{"compound": "SnZnTe2", "system": "atomically thin sheet, biaxially strained in plane by -1.5%", "method": "LAK", "hole eff. mass (directional harmonic avg.) [m_e]": 0.206, "E(ε) − E(0) [meV/atom]": 4.389, "avg. in-plane σ_2D (tension > 0) [N/m]": -1.098}